Computed values

r2SCAN meta-GGA predicts that potassium diffusing by the vacancy mechanism in nickel monosilicide (Pnma) (Si sublattice, paired with V_Si, lattice parameters b < a < c) (remark: this method missed its lab check; an upper bound) has an activation energy of diffusion at a fixed vacancy concentration of 0.18 eV.